Simulation summary

* Pt4InSn3 in P63/mmc: r2SCAN meta-GGA bulk modulus 142 GPa
* Ru2TiAl in P4/mmm: r2SCAN meta-GGA D$_{calc}$ 8.30 g/cm^3, energy relative to competing phases 9 meV/atom, density of states at the Fermi level 0.62 per eV per atom
* Sc$_{4}$GeSe$_{3}$ in Pnnm, No. 58: r2SCAN meta-GGA net spin moment 0.00 μB per atom
* Ga3Al5Sb8 in P-4, interstitial H: r²SCAN+rVV10, against HSE06's band edges defect donor level below the conduction band edge 0.98 eV, acceptor charge transition level referenced to the VBM 0.45 eV, trap depth of the deepest defect level, relative to the nearest band edge 0.45 eV, formation energy of H_i⁺ at the VBM 1.44 eV
* (100)-oriented ThSiS$_{4}$ surface in I4$_{1}$/acd, No. 142: r2SCAN meta-GGA surface formation energy 0.38 J/m²
* Y$_{3}$TaN$_{4}$ in C2/m, No. 12: r2SCAN meta-GGA D$_{calc}$ 7.91 g/cm^3, energy relative to competing phases 57 meV/atom, E$_{coh}$ 6.69 eV atom⁻¹, density of states at the Fermi level 0.23 per eV per atom
* InMo$_{3}$Re$_{3}$Te$_{6}$Se$_{2}$ in R3, No. 146: r²SCAN+rVV10 D$_{calc}$ 8.68 g/cm^3, energy relative to competing phases 43 meV/atom, E$_{coh}$ 4.65 eV atom⁻¹
* Pb$_{2}$HfO$_{6}$ in P4$_{2}$/mnm, No. 136, neutral oxygen vacancy, μ_O at the O-rich limit: r2SCAN meta-GGA E$_{f}$ 2.41 eV
* LaCo9Ge4 in I4/mcm: r2SCAN meta-GGA volume 13.4 Å³/atom
* LaSc(BO$_{3}$)$_{2}$ in R$\bar{3}$, No. 148: HSE06 hybrid DFT ΔE$_{f}$ -3.19 eV atom⁻¹
* Er$_{2}$NiRhSb$_{2}$ in P$\bar{4}$m2, No. 115: r²SCAN+rVV10 D$_{calc}$ 9.55 g/cm^3, energy relative to competing phases 29 meV/atom, density of states at the Fermi level 0.69 per eV per atom
* Ti$_{6}$GaC$_{5}$Sb in P$\bar{6}$m2, No. 187: r2SCAN meta-GGA ΔE$_{f}$ -0.85 eV atom⁻¹